Hf₄GaPb in I422, No. 97 / DFT (PBEsol) / formation enthalpy: -0.22 eV per atom
ReOs₇ in P6̄m2, No. 187 / LAK / theoretical energy gap: 0.00 eV
SrSc₂ZrO₆ in P3̄m1, No. 164 / r2SCAN meta-GGA / average electron effective mass: 1.09 m_e
Mg₂Zn₂SSe₃ in P3m1, No. 156 / PET-OMat-S+D3(BJ) (machine-learned potential) / volume: 23.4 A^3/atom
MgZn₂HgTe₄ in Pm, No. 6 / r2SCAN meta-GGA / density ρ: 5.707 g/cm3 / mean distance to the closest neighbouring atom: 2.691 Å / cell parameter a: 7.692 Å / b-axis length: 4.461 Å / length of lattice vector c: 7.775 Å / β angle of the conventional unit cell: 109.2 degrees
ScAlN₂ in R3̄m, No. 166, P = 7.5 GPa / PBE0 / theoretical min. direct gap: 4.632 eV
Be₂HgZnSe₄ in Cm, No. 8 / r2SCAN meta-GGA / volume: 21.4 A^3/atom
Ge₅Si₂C in P3m1, No. 156, +0.75% uniaxial deformation along [112̄0] / r2SCAN meta-GGA / mean ε_trans: -0.153 %
sodium aluminate in P4₁2₁2, No. 92 / DFT (PBEsol) (remark: without LO-TO splitting) / highest optical phonon frequency at Γ: 855 cm-1
TaNbV₃ in Cm, No. 8 / DFT (PBEsol) / volume: 14.9 A^3/atom
Ga4Al in C2/m / r2SCAN meta-GGA / formation enthalpy: 0.13 eV per atom
ZnSbP in P3m1, No. 156, at the lattice parameters of HgSbP / r2SCAN+rVV10 / density of states within about 0.2 eV of the Fermi energy: 0.304 states/eV per atom / mean Fermi speed: 5.633 10⁵ m/s
Ti₃WO₈ in Immm, No. 71 / DFT (PBEsol) (remark: doubtful) / volume: 10.6 A^3/atom
CsAgO₂ in C2/c, No. 15 / MACE-MPA-0 (machine-learned potential) / volume: 25.8 A^3/atom
CsBaSrO₆I in R3, No. 146 / DFT (PBEsol) (remark: without LO-TO splitting) / highest optical phonon frequency at Γ: 677 cm-1
YAu₃P in P4mm, No. 99 / WC / theoretical energy gap: 0.00 eV
SnGeTi₂O₆ in Pm, No. 6 / HSE06+BSE / binding energy Eb of the lowest-energy direct exciton: 0.638 eV / spectral position of the lowest-energy bright exciton: 2.884 eV / n(589 nm) with excitonic effects: 2.483
Mo₃Rh₂Pt in P6̄m2, No. 187, at the lattice parameters of Mo₃Rh₂Ni / r2SCAN meta-GGA / density of states within about 0.2 eV of the Fermi energy: 0.780 states/eV per atom
B2 PdCu, biaxial ε∥ = -1%, (111) plane / r2SCAN meta-GGA / cell parameter a: 2.968 Å / density ρ: 10.80 g/cm3 / mean distance to the closest neighbouring atom: 2.560 Å / shortest Cu nearest-neighbour distance: 2.560 Å / longest Cu–X distance (X = first-shell neighbor): 2.600 Å / lattice strain perpendicular to the (111) planes: 0.753 % [experiment: unstrained PdCu (β, cP2, Pm-3m): a = 2.96 Å]
MgCdHg₂Se₄ in I4̄2m, No. 121 / SOGGA11 / volume: 31.2 A^3/atom
copper thiophosphate in P4̄3m, No. 215 / DFT (PBEsol) (remark: without LO-TO splitting) / highest optical phonon frequency at Γ: 428 cm-1 [experiment: Cu3PS4 (Pmn21): highest zone-centre phonon = 539 cm⁻¹ (298 K, A' mode, IR and Raman)]
double perovskite strontium aluminum tantalate, +2.4% uniaxial deformation along [001] / DFT-LDA / lowest zone-centre optic mode frequency (negative when imaginary): -89.60 cm-1
SrPdP in I41md, -1.5% uniaxial strain along [100] / MS2 / theoretical energy gap: 0.00 eV
In₄AlSb₅ in I4̄, No. 82 / r2SCAN0 / theoretical energy gap: 1.61 eV